Computed values

Formula	Space group	Functional	Result	expt.
PbSnS$_{2}$	No. 14	HSE06 hybrid DFT	theoretical electronic band gap 1.51 eV	PbSnS2 (Pnma): optical gap = 1.05 eV
Ag$_{8}$BrCl	No. 129	r2SCAN meta-GGA	middle principal plasma frequency normalised by the highest 1; fraction of incident solar radiation absorbed by a flat surface 30 %; luminous transmittance in daylight (10 nm film) 68 %; −ε$_{1}$/ε$_{2}$ at 633 nm 2.54; spectral reflectance at 633 nm 76 %; difference in %R between polarizations (λ = 633 nm) 18 points	-
TlGaO$_{2}$	No. 155	r2SCAN+rVV10	enthalpy of formation -1.61 eV atom⁻¹	-
Ta$_{5}$Mo$_{4}$B$_{2}$ (111) surface	No. 65	r2SCAN meta-GGA	surface energy γ 3.01 J/m2	-